Task: estimate the r²SCAN result for Ni₄Co₂Ru₅Fe₃ in #38 (remark: doubtful: the cell and its end members may not have kept one structure).
Answer: mixing enthalpy with respect to Fmm2 Fe₄CoNi₂ and Fmm2 Ru₄CoNi₂ 61.96 meV atom⁻¹